DFT results

At the r²SCAN+rVV10 + harmonic transition-state theory on rescaled r²SCAN geometries and vibrations level, P diffusing interstitially in TiSi2 (titanium disilicide) [Cmcm] (kick-out configuration with P in place of Si at the energy minimum, transport along the fastest axis [001], 1 bar P2 atmosphere, hypothetical dilute solution with no compound forming) (remark: not checked against measurements; the lowest interstitial has a host atom off its site, which may take a high barrier to reach; in the undisturbed crystal it would dissolve less, bind to vacancies more strongly and perhaps move faster; one saddle of the network is mostly a move of host atoms, with an assumed prefactor; a lower path may have been missed; reaching this path from the most stable site may cost more) shows a log10 of the permeability in atoms/(m s) (100 °C) of -40.3, a log10 of the permeability in atoms/(m s) (400 °C) of -14.8 and a log10 of the permeability in atoms/(m s) (800 °C) of -2.8.

At the r²SCAN level, the Ca_Ga-V_Ga associate in GaN (gallium(III) nitride) (total magnetic moment 2 μB for q = -2 and 1 μB for q = -3) (remark: one charge is never the lowest (negative U); the pair isn't bound at some charges; such values missed their lab check) shows an emission width at 0 K (hole capture at charge -3) of 0.31 eV.

At the DD-r²SCAN level, the Ge_Si-V_C associate in 4H-carborundum [P6_3mc] (on a hexagonal Si lattice site and a quasi-cubic C lattice site, total spin moment 1 μB in the +1 charge state and 0 μB in the 0 charge state) (remark: a lower electronic state was found; such barriers missed their lab check, and real ones can be far lower) shows a Marcus capture barrier (electron capture at charge +1) of 0.29 eV, a classical capture barrier from the configuration-coordinate curves (hole capture at charge 0) of 0.76 eV and a Marcus capture barrier (hole capture at charge 0) of 0.58 eV.

According to harmonic transition-state theory on optB88-vdW//rev-vdW-DF2, the surface reaction O2(a) → 2 O(a) on rhodium (111) precovered with 2.5 Me-amd per square nanometre (1.57 nm² cell, Me-amd: N,N'-dimethylacetamidinate) (remark: the same calculation in rev-vdW-DF2 missed its lab check on clean surfaces' barriers) has a log10 of the forward rate constant in s⁻¹ (200 °C) of 12.5, a log10 of the forward rate constant in s⁻¹ (300 °C) of 12.6, a log10 of the forward rate constant in s⁻¹ (400 °C) of 12.7 and a log10 of the backward rate constant in s⁻¹ (300 °C, per site at unit coverages) of -9.0.